DFT results

optB88-vdW//rev-vdW-DF2 predicts that the reaction N2H4* → 2 NH2* on Ru(0001) precovered with 1.3 (EtCp) per nm² (1.59 nm² cell) (remark: not checked against measurements) has a ΔE_rxn (species adsorbed separately) of -1.73 eV.

r2SCAN+rVV10 gives an isolated Ru adatom on Ag(110) (remark: this method missed its lab check on metal adatoms; one such structure, met by chance) an adsorption energy vs. the gas-phase atom in the incorporated or restructured geometry of -3.810 eV.

transition-state theory on ωB97M-V//r2SCAN+rVV10 predicts that MoO2Cl2 adsorbed on a full inhibitor layer of trimethoxy(propyl)silane (bound by Si(nPr)(OMe)3 + H* → SiC5H13O2* + CH4O; 2.5 per nm²), less one molecule per cell, on amorphous HfO2 surface with an OH density of 6.7 nm⁻² (1.19 nm² cell, gas at 10 Pa) (remark: not checked against measurements; one patch of a glass that a learned potential made; with estimated vibrations) has a log10 of the equilibrium site occupancy (fraction of sites) by the intact molecule at 400 °C, neglecting reactions of -1.6.

B2GP-PLYP-D3(BJ)//ωB97X-D3(BJ) predicts that the gas-phase dissociative electron attachment e⁻ + Hmmp → CH3OCH2C(CH3)OH⁻ + CH3 (parent molecule: 1-methoxy-2-methyl-2-propanol) (remark: not checked against measurements) has a thermochemical threshold at 0 K of 3.51 eV.

HSE06+rVV10 on r2SCAN+rVV10 geometries gives single Co atom on freestanding 1T-SnS2 monolayer with one S vacancy in the top S layer (remark: not checked against measurements; from below, a trap on the path costs more to leave) an out-of-plane diffusion barrier across the sheet from the top side, from the landing site of 1.12 eV and a penetration barrier from below, relative to the landing site of 1.86 eV.

DFT-r2SCAN predicts that an In atom (neighbours O at 1.97, 2.01, 2.07 and 2.20 Å; nearest metal Ga at 2.75 Å; 3.32 Å from the defect) at an O vacancy (charge +2; the missing O was bonded to 2 In and 1 Zn; nearest metals Zn at 2.8 Å, In at 2.9 Å, Zn at 3.2 Å, In at 3.3 Å and Ga at 3.6 Å) in amorphous InGaZnO4 of low density (5.53 g/cm³) (remark: not checked against measurements; a learned potential made the glass; without the cell's charged background, about 0.2 eV higher per unit of positive charge; with the core hole its sign may differ) has an initial-state ΔBE(In 1s) vs. the In mean in the defect-free film of 0.20 eV and an In 1s binding energy shift in the initial-state approximation, relative to the same atom without the defect of 0.46 eV.

PBEsol on HSE06 geometries predicts that a pair made of C incorporated on the N sublattice and a N vacancy (C_{N}–V_{N}) in AlN (charge +1, spin 1/2, about Cs symmetry, nucleus: C with 4 Al at 1.85 to 1.99 Å, part of the defect, 4.44 Å from the atom with the most spin) has an isotropic ¹³C hyperfine coupling constant of 15.9 MHz, an axial component b of the carbon-13 hyperfine tensor (A∥ = a + 2b) of 11.7 MHz and a N↑ − N↓ in the atom's Voronoi cell of 0.123 electrons.

DFT-r2SCAN predicts that W at a Σ = 5 (001) twist boundary in bcc Mo (one solute atom per 0.99 nm²) (remark: this method missed its lab check) has an E_seg,min (from a bulk Mo substitutional site, negative if bound) of 0.03 eV.

RPBE on rescaled r2SCAN geometries gives interstitial B in Rh (Fm-3m) (most stable site, B next to 6 Rh, B taken from B2H6 with release of H2) (remark: the same calculation in r2SCAN missed its lab check on heats of solution) a dissolution energy neglecting zero-point vibrations of -0.21 eV and a dissolution energy with r2SCAN zero-point correction of -0.52 eV.

r2SCAN+rVV10 with HSE06 band edges gives a W interstitial defect (W_{i}) in monoclinic As2Se3 (remark: a lower state may be missing) a zero-phonon line for electron capture in charge state +1 of 1.10 eV, a lattice relaxation energy for electron capture by the +1 charge state of 0.14 eV, a mean phonon energy ħω for electron capture at q = +1 of 19 meV, a lower bound on the electron–phonon coupling strength (Huang–Rhys S) for electron capture at defect charge +1 of 7.4, a classical energy barrier to non-radiative electron capture by the defect in charge state +1 of 1.65 eV and an emission linewidth at 300 K for electron capture by the +1 charge state of 0.21 eV.

r2SCAN+rVV10 predicts that tetragonal P42/nmc ZrO2 with Sc substituting 18.8% of the cation sites and charge-compensating vacancies on 4.69% of the O sites (stress-free, one quasi-random Zr26Sc6O61 cell) has a ρ of 5.712 g/cm3 and an effective polar optical phonon frequency of 271 cm^-1.

RPBE//rev-vdW-DF2 predicts that an adlayer of CHC on Si-terminated ZrSi2(021) (axes c < a < b) (0.92 nm² cell) (remark: not checked against measurements; the surface itself rearranges; lies above a mixture of thinner and denser layers in rev-vdW-DF2) has an average formation energy per adsorbate at a coverage of 7.6 nm⁻², relative to gas-phase CH4 and H2 of 3.75 eV, an average formation energy per adsorbate at a coverage of 8.7 nm⁻², relative to gas-phase CH4 and H2 of 3.86 eV and an average formation energy per adsorbate at a coverage of 10.9 nm⁻², relative to gas-phase CH4 and H2 of 4.05 eV.

DFT-r2SCAN gives an O atom (bonded to 3 In and 1 Zn; 2.91 Å from the defect) at interstitial H (charge -1; as a hydroxyl; nearest metals Zn at 2.4 Å, Ga at 2.5 Å, In at 2.7 Å, In at 2.7 Å and In at 2.7 Å) in amorphous In-Ga-Zn oxide (In:Ga:Zn = 2:1:3) (remark: such values missed their lab check; a learned potential made the glass; metals trap two of the electrons, and in HSE06 such forms are almost never as stable as charge +1; includes a lasting rearrangement of the glass) a ¹⁷O quadrupolar coupling constant C_Q of 2.88 MHz and a quadrupole asymmetry parameter η of 0.07.

harmonic transition-state theory on rev-vdW-DF2 gives TaNCl4* dissociation into TaCl4* and N* on the N-terminated ε-TaN(10-11) surface (remark: this method missed its lab check on barriers; the barrier may be far too high, as the path may not begin at the reactant's lowest pose; only an estimate, as no saddle converged) a log10(kf/s⁻¹) at 200 °C of 6.4, a log10(kf/s⁻¹) at 300 °C of 7.3, a log10(kf/s⁻¹) at 400 °C of 7.9 and a log10 of the site-normalized backward rate constant in s⁻¹ at unit coverages, 300 °C of -0.5.

ωB97M-V//ωB97X-D3(BJ) gives the gas-phase dissociative electron attachment e⁻ + Zr(NH2)(NMe2) → Zr(NH2) + NMe2⁻ (remark: not checked against measurements; a ground state's spin is unsure; spin-contaminated) a thermochemical threshold at 0 K of 3.24 eV.

a collision-limit estimate on PBE0-D3(BJ) gives the gas-phase reaction LaCl3(NH2Me) → LaCl3 + MeNH2 (remark: not checked against measurements) a common logarithm of an upper bound on the high-pressure-limit rate constant in s⁻¹ at 200 °C of 4.0, a common logarithm of an upper bound on the high-pressure-limit rate constant in s⁻¹ at 300 °C of 6.5 and a common logarithm of an upper bound on the high-pressure-limit rate constant in s⁻¹ at 400 °C of 8.2.

DFT-HSE06 predicts that a pair made of B incorporated on the C sublattice and O incorporated on the C sublattice (B_{C}–O_{C}) in 4H-SiC (in its lowest form at each charge) (remark: not checked against measurements) has a min eig(Pij), elastic dipole tensor, q = -1, EF − E_VBM = 0 (positive for expansion) of -5.2 eV, an elastic dipole tensor, middle principal component, q = -1, EF at VBM, positive if the defect expands the lattice of 12.2 eV and a largest elastic dipole eigenvalue at charge -1, Fermi energy at the valence-band maximum (positive if the lattice expands) of 26.0 eV.

r2SCAN-D4//ωB97X-D3(BJ) gives the gas-phase dissociative ionization e⁻ + In(SiMe3)Cl2 → InCl2⁺ + SiMe3 + 2 e⁻ (remark: not checked against measurements) a thermochemical threshold at 0 K of 10.88 eV.

transition-state theory on r2SCAN+rVV10 (no better than guessing on published processes) predicts that the initial uptake of MoOCl4 after the inhibitor trimethoxy(propyl)silane (100 Pa; a layer with a one-molecule gap in each cell wherever it stays) on bare TiN(100) versus amorphous SiO2 with 4.1 OH per nm² (precursor at 10 Pa) (remark: this method missed its lab check on sticking probabilities; first steps on ideal surfaces, not a film's selectivity; one patch of a glass that a learned potential made; the slab has a lower form; this approach missed its lab check on selectivity; uptake on TiN(100) may be too high) has a log10(rate on TiN(100) / rate on SiO2) at 250 °C of 1.2, a log10(rate on TiN(100) / rate on SiO2) at 400 °C of 1.8 and a log10(rate on TiN(100) / rate on SiO2) at 550 °C of 2.3.

DD-PBE0 on HSE06 geometries predicts that a pair made of Al incorporated on the Si sublattice and a F interstitial defect (Al_{Si}–F_{i}) in low quartz (SiO2) (charge +1, spin 1/2, about C1 symmetry, nucleus: Al with 4 O at 1.66 to 1.86 Å, part of the defect, 1.74 Å from the atom with the most spin) (remark: a lower, rearranged state exists; HSE06, which gave the structure, may spread the hole too far) has a ²⁷Al CQ of -19.6 MHz and a N↑ − N↓ in the atom's Voronoi cell of -0.016 electrons.

rev-vdW-DF2//r2SCAN+rVV10 gives bis(cyclopentadienyl)dihydridomolybdenum adsorbed on bare Pt(111) (1.07 nm² cell) (remark: this method missed its lab check on desorption; its electronic state is in doubt; the adsorbed molecule has a nearly broken bond) an adsorption energy of the intact molecule, negative when bound of -2.82 eV.

LAK on r2SCAN geometries predicts that an O atom (bonded to 1 In and 2 Ga; to 2 In and 1 Ga without the defect; 3.58 Å from the defect) at an O vacancy holding one H (charge -1; as H on metal; the missing O was bonded to 1 In and 2 Ga; nearest metals In at 1.5 Å, Ga at 1.7 Å, Ga at 2.7 Å, Ga at 3.5 Å and In at 3.7 Å) in amorphous InGaO_x (In/Ga = 1/1) (remark: such values missed their lab check; a learned potential made the glass; metals trap two of the electrons, and in HSE06 such forms are almost never as stable as charge +1) has a ¹⁷O quadrupolar coupling constant C_Q of 3.77 MHz.

HSE06 + a hydrogenic model with r2SCAN's band mass gives a Na interstitial defect (Na_{i}) in zinc-blende BAs (remark: a lower state may be missing; this method missed its lab check) a (1+/0) CTL above the VBM of 1.78 eV and a (1+/0) CTL below the CBM of 0.05 eV.

r2SCAN (VASP) gives thallium replacing carbon at the intrinsic stacking fault on the (111) plane in C (Fd-3m, no. 227) (charge -1) a Q_Bader(Tl), site nearest the fault plane of 0.9 e, a d_min(Tl–C) at the site closest to the fault plane of 1.919 angstrom, a Tl off-site displacement (site nearest the fault plane) of 0.05 angstrom, a Bader charge of Tl far from the fault of 0.9 e, a shortest Tl–C bond length far from the fault of 1.927 angstrom and a distance of the Tl atom from its ideal site in the bulk-like region far from the fault of 0.01 angstrom.

r2SCAN+rVV10 gives the reaction InCl3* → In vacancy + InCl3(g) at a top In atom (originally bonded to 6 F) on InF3(01-12) (1.17 nm² cell) (remark: not checked against measurements; a state may be metastable) an energy change on desorption of the etch product of 3.43 eV.

PBEsol on r2SCAN+rVV10 geometries predicts that an unsupported 6-cation-layer ZrO2 (001) slab cleaved from the monoclinic P21/c phase (with 3 H2O taken up on each face per 27 Å² cell) (remark: not checked against measurements; some molecules are loosely bound and turn easily; sensitive to the arrangement of H) has an abs. face-to-face vacuum-level offset of 0.97 eV.

DFT-r2SCAN predicts that wurtzite AlN with In on 16.7% of the cation sites, with the dopants filling whole columns along c (stress-free, Al40In8N48 cell, single domain) (remark: not checked against measurements) has an elastic stiffness C11 of 365 GPa, an elastic stiffness C12 of 134 GPa, an elastic stiffness C13 of 103 GPa, an elastic stiffness C33 of 359 GPa and an elastic stiffness C44 of 106 GPa.

r2SCAN+rVV10//rev-vdW-DF2 gives the reaction Al(N(CH3)2)2F* → Al(N(CH3)2)F* + N(CH3)2* on Al-terminated RuAl(100) (remark: this method puts whole depositions too far uphill) a ΔE_rxn (species adsorbed separately) of 1.45 eV.

DFT-PBEsol gives an isolated F adatom on Cu(100) (remark: the same calculation in r2SCAN+rVV10 missed its lab check on barriers) a hopping barrier along the easiest diffusion direction of 0.039 eV.

DFT-PBEsol gives pseudomorphic Ir on O-terminated TiN(111) (1 ML O at the next N positions) (remark: the same calculation in r2SCAN+rVV10 missed its lab check on wetting; an idealized termination) a formation energy per atom of monolayer 1 relative to the unstrained bulk metal (negative = wetting) of 3.00 eV, a differential formation energy per atom of monolayer 2 (reference: unstrained bulk metal) of 0.04 eV, a differential formation energy per atom of monolayer 3 (reference: unstrained bulk metal) of 0.35 eV, a Δγ for the first monolayer, bulk-metal reference of 6.21 J/m2 and an adsorption energy per atom of the first monolayer, free-atom reference (positive = exothermic) of 5.38 eV.

ωB97X-D3(BJ) predicts that gaseous AlCpMe2⁺ (doublet, cation of: (cyclopentadienyl)dimethylaluminium) has an Al Hirshfeld charge of 0.54 e, a sum of Hirshfeld atomic charges over the C5H5 ligand of 0.29 e, a least positive methyl ligand charge (Hirshfeld) of -0.03 e, a most positive net charge on a single CH3 ligand from Hirshfeld population analysis of 0.20 e, a Hirshfeld spin population on the Al atom of 0.08 and a sum of Hirshfeld atomic spin populations over the Cp ligand of 0.12.

DD-RSH-CAM gives interstitial Zn in zinc-blende GaP (F-43m) (remark: a lower state may be missing; the guest may have taken a host atom's site; a further charge may be stable; this method missed its lab check) a lowest charge state that is stable of 0.00 e.